Computed values

Experiment gives SiO2 (quartz, P3121) a mean surface energy of 0.78 J/m² (powder).
Q: What does PET-OMat-S (machine-learned potential) give for the (0001) surface of alpha-quartz SiO₂ (P3₂21) (slab thickness = 7.4 Å)?
A: The surface energy γ is 2.24 J/m².

Q: What does GGA-PBEsol give for the neutral point defect Geᵢ in 2H-Ge (vs. pure elements, 48 atoms/cell)?
A: The ΔEf is 2.77 eV.

Q: What does LDA give for the (110) surface of Heusler Ni₂MnSn (slab thickness = 8.4 Å) (remark: doubtful: it includes the strain energy of another functional's geometry)?
A: The surface energy γ is 1.67 J/m².

Task: estimate the LDA result for the (112̄0) surface of AuCu₂ (P3̄m1) (slab thickness = 4.1 Å).
Answer: vacuum work function 5.04 eV

Task: estimate the GGA-PBEsol result for the (112̄0) surface of WAlN₂ (P3m1) (slab thickness = 7.4 Å).
Answer: theoretical bandgap 0.00 eV

Task: estimate the AM05 result for the neutral point defect V_Ti in a sheet of TiSTe (biaxial strain ε∥ = +3%, cell size 36 atoms) (remark: doubtful).
Answer: electron affinity χ 5.07 eV

Q: What does PET-MAD-S 1.6 (machine-learned potential) give for IrMoO₅ (Amm2) (remark: without LO-TO splitting)?
A: The highest Γ-point phonon frequency is 877 cm^-1.

Task: estimate the MACE-MPA-0 (machine-learned potential) result for AgAl₆ (C2/m) (remark: without LO-TO splitting).
Answer: highest Γ-point phonon frequency 260 cm^-1

Q: What does GGA-PBE give for Ti2CN (R-3m)?
A: The cell parameter a is 3.030 Å, the c-axis length is 14.89 Å, the density is 5.124 g/cm^3, the mean distance to the closest neighbouring atom is 2.142 Å and the minimum nearest-neighbour distance is 2.138 Å.

Task: estimate the GGA-PBE result for the (010) surface of ZrGeO4 (Cmmm) (6.7 Å film).
Answer: electron affinity χ 5.80 eV

Q: What does SevenNet-0+D3(BJ) (machine-learned potential) give for the neutral point defect V_Mg in MgAl₂SiO₆ (P3̄m1) (vs. pure elements, 40 atoms/cell)?
A: The ΔEf is 9.00 eV.

Task: estimate the GGA-PBEsol result for the point defect Sb_Pb in Sn₂PbSi (P2₁/m) (substituted fraction x = 1/8) (remark: doubtful).
Answer: substitutional energy -0.22 eV